## monoclinic HfCSe4 (space group C2/m)
DFT (PBEsol) results
remark: without LO-TO splitting
ω_max(Γ): 874 1/cm

## orthorhombic Ga2AlP2Sb (space group Imm2)
PET-MAD-S 1.6 (machine-learned potential) results
average volume per atom: 23.0 Å³ per atom